rhombohedral cobalt gallium germanide Co4Ga3Ge (R-3m, rhombohedral); PBEsol+DMFT; largest long-lived d-shell local moment in the paramagnetic state: 0.322 μ_B; largest instantaneous d-shell magnetic moment: 1.377 μ_B; effective mass enhancement: 1.616
trigonal ordered Mg0.25Cd0.75Se0.5Te0.5 (P3m1, trigonal); PET-OMat-S (machine-learned potential) (remark: without LO-TO splitting); maximum zone-center phonon frequency (no LO-TO splitting): 261 cm⁻¹
tetragonal BaCu2Sn2 intermetallic (P4/nmm, tetragonal); r²SCAN-L (remark: doubtful); density of states within about 0.2 eV of the Fermi energy: 0.554 states/eV per atom
tetragonal MoIrCo3Ni3 intermetallic (P-4m2, tetragonal); v2-sregTM; density of states within about 0.2 eV of the Fermi energy: 1.050 states/eV per atom; spin polarization near the Fermi level: -23.49 %; largest on-site spin moment: 1.214 μ_B
HgZn6S7 (R3m); PBEsol; hole effective mass (harmonic mean over directions): 0.510 m0
B20 PdAl; r²SCAN-L; density of states within about 0.2 eV of the Fermi energy: 0.274 states/eV per atom
Zr2GeC MAX phase; PBEsol (remark: without LO-TO splitting); maximum zone-center phonon frequency (no LO-TO splitting): 571 cm⁻¹
trigonal W3ZrS7Te (P3m1, trigonal); r²SCAN+D3(BJ); volume per atom: 19.8 Å³ per atom